Calculated properties

r²SCAN+rVV10 predicts that Fr3Cu2Cl6 (I4/mmm) has an energy of formation of -1.57 eV/atom.
r2SCAN gives ScHfZr2N (P4/mmm) an energy of formation of -0.76 eV/atom.
r²SCAN+rVV10 gives Cs2TlBi2 (C2/c) an energy of formation of -0.40 eV/atom.
r2SCAN predicts that Zr2GaN (R-3m) has an energy of formation of -1.23 eV/atom.
r²SCAN+rVV10 gives InSb2Se4Cl (C2/m) an energy of formation of -0.57 eV/atom.
r²SCAN+rVV10 predicts that C12H8CdN2O3S2 (P-1) has an energy of formation of -0.24 eV/atom.
r2SCAN predicts that ScHfNi4Ga2 (P-6m2) has an energy of formation of -0.59 eV/atom.
r²SCAN+U gives alluaudite-type AgCo3(HPO4)2(PO4) an energy of formation of -1.88 eV/atom.
r2SCAN gives Zr2Ti (Pnma) an energy of formation of 0.06 eV/atom.
r2SCAN predicts that YPd2Ge2 (P4/nmm) has an energy of formation of -0.80 eV/atom.
r²SCAN+rVV10 predicts that RbCeSnSe3 (P21/m) has an energy of formation of -1.46 eV/atom.
r2SCAN predicts that ZrTi5Sn3 (P63/mcm) has an energy of formation of -0.41 eV/atom.
r2SCAN predicts that TlCrO4F (C2/m) has an energy of formation of -1.53 eV/atom.
r²SCAN+rVV10 gives Fr2PmAgBr6 (Fm-3m) an energy of formation of -1.79 eV/atom.
r²SCAN+rVV10 gives Li3LaY2Te6 (C2/m) an energy of formation of -1.55 eV/atom.
r²SCAN+rVV10 gives C13H11N3O5 (P21) an energy of formation of -0.18 eV/atom.
r²SCAN+rVV10 gives GaAlBr4 (Pnna) an energy of formation of -1.03 eV/atom.
r²SCAN+U predicts that V4OF11 (P-1) has an energy of formation of -3.12 eV/atom.
r2SCAN predicts that Ni9PtGe2 (P4/mmm) has an energy of formation of -0.15 eV/atom.
r2SCAN predicts that La3CoIn3Ge2 (P-62m) has an energy of formation of -0.68 eV/atom.
r2SCAN gives Ca3Mg2Cu2P4 (P-3m1) an energy of formation of -1.05 eV/atom.
r2SCAN gives HfIrZnAl (F-43m) an energy of formation of -0.71 eV/atom.
r2SCAN gives Co2MoAl (P4/mmm) an energy of formation of -0.21 eV/atom.
r²SCAN+rVV10 predicts that FrPbBi (Imm2) has an energy of formation of -0.38 eV/atom.
r2SCAN predicts that TiCrAs2 (P-3m1) has an energy of formation of -0.73 eV/atom.
r²SCAN+rVV10 predicts that RbIrSe2 (P-3m1) has an energy of formation of -0.74 eV/atom.
In experiments on CoSO4 (orthorhombic), the formation enthalpy is -868.2 kJ/mol, or -1.5 eV/atom (298 K). r²SCAN+U predicts that CoSO4 (P3121) has an energy of formation of -1.51 eV/atom.
r²SCAN+U+rVV10 gives Ag3MoBr2Cl6 (C2/m) an energy of formation of -0.74 eV/atom.
r2SCAN gives CrCoAlB2 (Amm2) an energy of formation of -0.31 eV/atom.
r²SCAN+U gives Pb3PuO6 (R-3) an energy of formation of -1.84 eV/atom.
r2SCAN predicts that SrCu4P2 (P42/mnm) has an energy of formation of -0.44 eV/atom.
r²SCAN+U gives Cs2NaCoO4 (P21/m) an energy of formation of -1.35 eV/atom.